Calculated properties

HSE06 on r2SCAN geometries gives an O atom (bonded to 1 Ga and 2 Zn; to 1 Ga and 3 Zn without the defect; 3.59 Å from the defect) at interstitial H (charge -1; as H on metal; nearest metals Zn at 1.6 Å, Zn at 1.7 Å, In at 2.3 Å, Ga at 3.3 Å and Zn at 3.5 Å) in amorphous InGaZnO4 of low density (5.53 g/cm³) (remark: such values missed their lab check; a learned potential made the glass; usually not the lowest form at this charge) a ¹⁷O C_Q of 3.91 MHz.